First-principles data

| Compound | Space group | Theory | Remark | Formation energy referenced to the Pm-3m phases of Ca3ZnN and Mg3ZnN [meV atom⁻¹] |
|---|---|---|---|---|
| tetragonal CaMg2ZnN | P4/mmm, no. 123 | LDA | doubtful: the cell and its end members may not have kept one structure | 23.63 |